Calculated properties

Calculations on the initial uptake of tetraisopropoxohafnium with no inhibitor on bare Mo(110) vs. a-SiO₂ (4.1 OH/nm²) (p_precursor = 10 Pa) with transition-state theory on rev-vdW-DF2//r²SCAN+rVV10 (no better than guessing on published processes) (remark: this method missed its lab check on sticking probabilities; first steps on ideal surfaces, not a film's selectivity; one patch of a glass that a learned potential made; the slab has a lower form; this approach missed its lab check on selectivity; uptake on Mo(110) may be too high) yield a log10 of the uptake rate on Mo(110) over that on SiO2 (150 °C) of 0.0, a log10 of the uptake rate on Mo(110) over that on SiO2 (250 °C) of 0.0 and a log10 of the uptake rate on Mo(110) over that on SiO2 (350 °C) of 0.2.